Computed values

TASK predicts that strontium iridium cobalt silicide (Sr2IrCoSi2) (P-4m2) has a DOS within ~0.4 eV of EF of 0.469 states/eV per atom.
BEEF-vdW predicts that Ga substituting for Zn (site 1 of 3) in Mg3La2Zn3 (R3m) (1 in 12) has a DOS within ~0.4 eV of EF of 0.475 states/eV per atom.
MGGAC predicts that the N_O defect (next to 2 Ti and 1 V) in tungsten titanium vanadium oxide (WTi2VO8) (Cmmm) (1 in 16) (remark: not the ground state) has a DOS within ~0.4 eV of EF of 0.235 states/eV per atom, a DOS spin polarization near EF of 47.89 %, a total magnetization of the cell of 5 Bohr magnetons and a largest local magnetic moment (spin contribution) of 2.056 Bohr magnetons.
HSE06 predicts that intermetallic ScHf2Cu9 (C2/m) has a DOS within ~0.4 eV of EF of 0.598 states/eV per atom.
LDA predicts that scandium zirconium sulfide (Sc6ZrS8) (Fm-3m) has a DOS within ~0.4 eV of EF of 0.497 states/eV per atom.
vdW-DF2 gives intermetallic HfCuAl5 (P4/mmm) a DOS within ~0.4 eV of EF of 0.428 states/eV per atom.
SG4 gives the Zn_Si defect in calcium lanthanum silicide (CaLa2Si2) (P4/mbm) (1 in 12) a DOS within ~0.4 eV of EF of 0.660 states/eV per atom.
r2SCAN predicts that Zr4Nb2C3N3 (C2/m) has a DOS within ~0.4 eV of EF of 0.248 states/eV per atom.
PBEsol gives intermetallic TaCuPt6 (P4/mmm) a DOS within ~0.4 eV of EF of 0.694 states/eV per atom.
TASK predicts that scandium iron cobalt antimonide (ScFeCo2Sb2) (Pmn21) has a DOS within ~0.4 eV of EF of 0.457 states/eV per atom, a DOS spin polarization near EF of 39.78 % and a largest local magnetic moment (spin contribution) of 3.270 Bohr magnetons.
PBEsol predicts that the neutral In_Al defect (3-fold site) in Al2 As1 In4 N5 (Cm) (36-atom cell) has a DOS within ~0.4 eV of EF of 0.075 states/eV per atom.
vdW-DF-C09 predicts that the neutral V_Pd defect (site 1 of 3) in intermetallic Pd5Al6 (C2/m) (33-atom cell) has a DOS within ~0.4 eV of EF of 0.300 states/eV per atom.
r2SCAN gives Hf2 Mo1 S5 Se5 Ti2 (Cm) a DOS within ~0.4 eV of EF of 0.228 states/eV per atom, a DOS spin polarization near EF of 36.69 % and a largest local magnetic moment (spin contribution) of 1.317 Bohr magnetons.
PBEsol gives aluminum niobium carbide (Al4Nb3C6) (R-3m) a DOS within ~0.4 eV of EF of 0.250 states/eV per atom.
r2SCAN predicts that the neutral v_Pt defect (site 2 of 5) in intermetallic VPt12Au3 (P4/mmm) (32-atom cell) has a DOS within ~0.4 eV of EF of 1.052 states/eV per atom.
optPBE-vdW predicts that Ta substituting for Ge (7-fold site) in Pt3Ge2 (Cmcm) (1 in 12) has a DOS within ~0.4 eV of EF of 0.382 states/eV per atom.